compound & symmetry & system & functional & Ta displacement from the ideal lattice site [Å] \\
\hline
indium gallium zinc oxide (ZnInGaO$_4$) & R3m, #160 & Ta atom occupying a Ga lattice site, ordered cell, defect charge +2 & r2SCAN meta-GGA & 0.00 \\